HSE06+D3(BJ) run on an O vacancy near the interface of amorphous HfO2 on monolayer MoS2, 3.1 Å into the amorphous HfO2 from interface 1, at a site bonded to 3 Hf (remark: one site in one model; this method missed its lab check) finished: isotropic Hf-177 hyperfine coupling constant of the atom with the largest spin density, charge state +1 = 266.5 MHz
HSE06 hybrid DFT run on an O vacancy near the interface of HfO2 on GaN(0001), 2.5 Å into the amorphous HfO2 from interface 1, the Ga face, (0001), of GaN against HfO2, at a site bonded to 3 Hf (remark: one site in one model; this method missed its lab check) finished: isotropic Hf-177 hyperfine coupling constant of the atom with the largest spin density, charge state +1 = 213.1 MHz
HSE06 hybrid DFT run on oxygen vacancy with 2 incorporated hydrogen atoms near the interface of amorphous HfO2 on amorphous InGa3Zn2O8, 1.0 Å into the amorphous HfO2 from interface 1 (remark: one site in one model; the passivant doesn't stay bonded at the defect; this method missed its lab check) finished: isotropic Hf-177 hyperfine coupling constant of the atom with the largest spin density, charge state +3 = 474.6 MHz
HSE06 hybrid DFT run on interstitial-type H defect near the interface of a monoclinic HfO2(001) layer on non-crystalline SiO2, 0.5 Å into the amorphous SiO2 from interface 1, bonded to 1 O at charge +1, bonded to 2 Hf at charge -1 (remark: one site in one model; the H stays a proton, with its electrons on the stack's own atoms; this method missed its lab check) finished: isotropic Hf-177 hyperfine coupling constant of the atom with the largest spin density, charge state 0 = 1.0 MHz